Calculated properties

Compound; System; Functional; Remark; Result
Ru2/Ti(0001); lowest form found, unreacted with the surface; PBEsol; "the same calculation in r2SCAN+rVV10 missed its lab check; includes a change of the slab's own moment; the program warned about an electronic state; the slab's magnetism may be an artefact"; "island binding energy per atom with respect to well-separated adatoms (> 0 if bound) -0.08 eV; dissociation energy for loss of one atom as an isolated adatom -0.15 eV; energy per atom relative to the bulk metal -0.12 eV; Eb = (E_slab + n E_atom − E_cluster/slab)/n 7.89 eV"
6-atom Ir cluster on the bare α-MoO3(010) surface; lowest form found, unreacted with the surface; PBEsol; the same calculation in r2SCAN+rVV10 missed its lab check; "island binding energy per atom with respect to well-separated adatoms (> 0 if bound) 0.80 eV; dissociation energy for loss of one atom as an isolated adatom 0.85 eV; energy per atom relative to the bulk metal 2.49 eV; Eb = (E_slab + n E_atom − E_cluster/slab)/n 5.89 eV; energy cost of dividing into two surface-bound clusters with 3 and 3 atoms 1.72 eV"
a 2-atom In cluster on bare TiN(100); lowest form found, unreacted with the surface; PBEsol; the same calculation in r2SCAN+rVV10 missed its lab check; "island binding energy per atom with respect to well-separated adatoms (> 0 if bound) 0.41 eV; dissociation energy for loss of one atom as an isolated adatom 0.82 eV; Eb = (E_slab + n E_atom − E_cluster/slab)/n 2.28 eV"
6-atom Pd cluster on bare W-terminated WC(0001); lowest form found, unreacted with the surface; r2SCAN+rVV10; "this method missed its lab check; a larger cell may hold a lower, longer shape"; "island binding energy per atom with respect to well-separated adatoms (> 0 if bound) 0.17 eV; dissociation energy for loss of one atom as an isolated adatom 0.33 eV; Eb = (E_slab + n E_atom − E_cluster/slab)/n 5.04 eV; energy cost of dividing into two surface-bound clusters with 4 and 2 atoms 0.53 eV; energy cost of dividing into two surface-bound clusters with 3 and 3 atoms 0.49 eV"
a 4-atom Mo cluster on bare CoSi2(111), ending in a Si-Co-Si trilayer; lowest form found, unreacted with the surface; r2SCAN+rVV10; "this method missed its lab check; the flat form isn't level"; "island binding energy per atom with respect to well-separated adatoms (> 0 if bound) -0.77 eV; energy per atom relative to the bulk metal 0.75 eV; Eb = (E_slab + n E_atom − E_cluster/slab)/n 5.24 eV; energy cost of dividing into two surface-bound clusters with 2 and 2 atoms 1.32 eV"
4-atom cluster of molybdenum on an α-cristobalite SiO2(101) slab terminated with 4.9 single silanols nm⁻²; lowest form found, unreacted with the surface; HSE06+D3(BJ)//r2SCAN+rVV10; "the same calculation in r2SCAN+rVV10 missed its lab check; may include a change of the surface itself; rests on an intact structure that is metastable against reacting with the surface; the program warned about an electronic state; the flat form isn't level"; island binding energy per atom with respect to well-separated adatoms (> 0 if bound) 1.87 eV
Sn3/Cu(100); lowest form found, unreacted with the surface; r2SCAN+rVV10; this method missed its lab check; "island binding energy per atom with respect to well-separated adatoms (> 0 if bound) 0.12 eV; dissociation energy for loss of one atom as an isolated adatom 0.23 eV; Eb = (E_slab + n E_atom − E_cluster/slab)/n 4.14 eV"
5-atom palladium nucleus on the clean monoclinic HfO2(-111) surface; lowest form found, unreacted with the surface; PBEsol; the same calculation in r2SCAN+rVV10 missed its lab check; "island binding energy per atom with respect to well-separated adatoms (> 0 if bound) 0.76 eV; dissociation energy for loss of one atom as an isolated adatom 1.22 eV; energy per atom relative to the bulk metal 1.37 eV; Eb = (E_slab + n E_atom − E_cluster/slab)/n 3.07 eV; energy cost of dividing into two surface-bound clusters with 3 and 2 atoms 2.40 eV"
Pd_2 supported on single-layer h-BN; lowest form found, unreacted with the surface; HSE06+D3(BJ)//r2SCAN+rVV10; the same calculation in r2SCAN+rVV10 missed its lab check; "island binding energy per atom with respect to well-separated adatoms (> 0 if bound) 0.17 eV; dissociation energy for loss of one atom as an isolated adatom 0.35 eV; Eb = (E_slab + n E_atom − E_cluster/slab)/n 1.15 eV"
1T-HfS2-monolayer-supported Rh2 cluster; lowest form found, including any reaction with the surface; r2SCAN+rVV10; "this method missed its lab check; it reacts with the surface, and a lower structure may well be missing"; "island binding energy per atom with respect to well-separated adatoms (> 0 if bound) 0.63 eV; energy per atom relative to the bulk metal 0.96 eV; Eb = (E_slab + n E_atom − E_cluster/slab)/n 4.83 eV"
a 5-atom Mo cluster on fluorinated α-Al2O3(0001), with 15.3 bridging F per nm²; lowest form found, unreacted with the surface; PBEsol; "the same calculation in r2SCAN+rVV10 missed its lab check; rests on an intact structure that is metastable against reacting with the surface"; "island binding energy per atom with respect to well-separated adatoms (> 0 if bound) 3.48 eV; dissociation energy for loss of one atom as an isolated adatom 5.08 eV; energy per atom relative to the bulk metal 3.63 eV; Eb = (E_slab + n E_atom − E_cluster/slab)/n 3.49 eV; energy cost of dividing into two surface-bound clusters with 3 and 2 atoms 5.19 eV"
adsorbed cobalt cluster of 3 atoms on clean NiAl(110); lowest form found, unreacted with the surface; RPBE; "the same calculation in r2SCAN+rVV10 missed its lab check; a cluster changed between flat and heaped in this method"; "island binding energy per atom with respect to well-separated adatoms (> 0 if bound) 0.23 eV; dissociation energy for loss of one atom as an isolated adatom 0.56 eV; energy per atom relative to the bulk metal 1.17 eV; Eb = (E_slab + n E_atom − E_cluster/slab)/n 3.18 eV"
Sn3/Ta(110); lowest form found, unreacted with the surface; RPBE; the same calculation in r2SCAN+rVV10 missed its lab check; "island binding energy per atom with respect to well-separated adatoms (> 0 if bound) 0.20 eV; dissociation energy for loss of one atom as an isolated adatom 0.33 eV; Eb = (E_slab + n E_atom − E_cluster/slab)/n 3.79 eV"
5-atom Mn cluster on bare distorted cubic TaN(100); lowest form found, unreacted with the surface; r2SCAN+rVV10; "this method missed its lab check; rests on an intact structure that is metastable against reacting with the surface; the slab's magnetism may be an artefact; a soft, vacancy-free slab, unlike the real crystal"; "island binding energy per atom with respect to well-separated adatoms (> 0 if bound) 0.68 eV; dissociation energy for loss of one atom as an isolated adatom 0.99 eV; energy cost of dividing into two surface-bound clusters with 3 and 2 atoms 0.70 eV"
Ir_3 on Si(111):CH3, one CH3 per outermost Si atom; lowest form found, unreacted with the surface; PBEsol; "the same calculation in r2SCAN+rVV10 missed its lab check; may include a change of the surface itself; an atom lies within the surface; includes the cost of raising sunken adatoms to the surface; rests on an intact structure that is metastable against reacting with the surface"; "island binding energy per atom with respect to well-separated adatoms (> 0 if bound) -0.94 eV; dissociation energy for loss of one atom as an isolated adatom 0.69 eV"
adsorbed palladium cluster of 2 atoms on clean GaN(10-10); lowest form found, unreacted with the surface; rev-vdW-DF2; the same calculation in r2SCAN+rVV10 missed its lab check; "island binding energy per atom with respect to well-separated adatoms (> 0 if bound) 0.17 eV; dissociation energy for loss of one atom as an isolated adatom 0.34 eV; energy per atom relative to the bulk metal 1.14 eV; Eb = (E_slab + n E_atom − E_cluster/slab)/n 2.88 eV"
Al5/Rh(111); lowest form found, unreacted with the surface; r2SCAN+rVV10; "this method missed its lab check; a larger cell may hold a lower, longer shape; the program warned about an electronic state; the slab's magnetism may be an artefact"; "island binding energy per atom with respect to well-separated adatoms (> 0 if bound) 0.17 eV; dissociation energy for loss of one atom as an isolated adatom 0.29 eV; energy per atom relative to the bulk metal -1.18 eV; Eb = (E_slab + n E_atom − E_cluster/slab)/n 4.92 eV; energy cost of dividing into two surface-bound clusters with 3 and 2 atoms 0.36 eV"
Ir 2-mer on clean Ge(100) reconstructed p(2×2) with buckled dimers; lowest form found, including any reaction with the surface; HSE06+D3(BJ)//r2SCAN+rVV10; "the same calculation in r2SCAN+rVV10 missed its lab check; may include a change of the surface itself; an atom lies within the surface; it reacts with the surface, and a lower structure may well be missing"; "island binding energy per atom with respect to well-separated adatoms (> 0 if bound) 1.31 eV; Eb = (E_slab + n E_atom − E_cluster/slab)/n 6.50 eV"
Mo4/Ru(0001); lowest form found, unreacted with the surface; RPBE; the same calculation in r2SCAN+rVV10 missed its lab check; "island binding energy per atom with respect to well-separated adatoms (> 0 if bound) 0.01 eV; dissociation energy for loss of one atom as an isolated adatom 0.02 eV; energy per atom relative to the bulk metal 0.85 eV; Eb = (E_slab + n E_atom − E_cluster/slab)/n 4.80 eV; energy cost of dividing into two surface-bound clusters with 2 and 2 atoms 0.38 eV"
Rh3/Mo(110); lowest form found, unreacted with the surface; PBEsol; the same calculation in r2SCAN+rVV10 missed its lab check; "island binding energy per atom with respect to well-separated adatoms (> 0 if bound) 0.13 eV; dissociation energy for loss of one atom as an isolated adatom 0.27 eV; energy per atom relative to the bulk metal -0.24 eV; Eb = (E_slab + n E_atom − E_cluster/slab)/n 6.91 eV"
3-atom Rh cluster on bare Si0.5Ge0.5(100), with buckled dimers (p(2×2)); lowest form found, including any reaction with the surface; rev-vdW-DF2; "the same calculation in r2SCAN+rVV10 missed its lab check; an atom lies within the surface; may include a change of the surface itself; it reacts with the surface, and a lower structure may well be missing"; island binding energy per atom with respect to well-separated adatoms (> 0 if bound) 0.79 eV
a 4-atom Ti cluster on W(110); lowest form found, unreacted with the surface; r2SCAN+rVV10; this method missed its lab check; "island binding energy per atom with respect to well-separated adatoms (> 0 if bound) 0.16 eV; dissociation energy for loss of one atom as an isolated adatom 0.31 eV; energy per atom relative to the bulk metal -0.43 eV; Eb = (E_slab + n E_atom − E_cluster/slab)/n 5.30 eV; energy cost of dividing into two surface-bound clusters with 2 and 2 atoms 0.58 eV"
a 5-atom Ru cluster on bare ZrN(100); lowest form found, unreacted with the surface; PBEsol; the same calculation in r2SCAN+rVV10 missed its lab check; "island binding energy per atom with respect to well-separated adatoms (> 0 if bound) 0.81 eV; dissociation energy for loss of one atom as an isolated adatom 1.93 eV; energy per atom relative to the bulk metal 1.59 eV; Eb = (E_slab + n E_atom − E_cluster/slab)/n 6.18 eV; energy cost of dividing into two surface-bound clusters with 3 and 2 atoms 1.73 eV"
supported Ru4 cluster on the bare (10-10) facet of ZnO in the wurtzite (B4) structure; lowest form found, unreacted with the surface; rev-vdW-DF2; "the same calculation in r2SCAN+rVV10 missed its lab check; rests on an intact structure that is metastable against reacting with the surface; its magnetic state differs between methods"; "island binding energy per atom with respect to well-separated adatoms (> 0 if bound) 2.08 eV; dissociation energy for loss of one atom as an isolated adatom 3.01 eV; energy cost of dividing into two surface-bound clusters with 2 and 2 atoms 2.40 eV"